Simulation summary

tetragonal KLiMgTe2 (space group No. 119) by r2SCAN meta-GGA → formation energy -1.22 eV per atom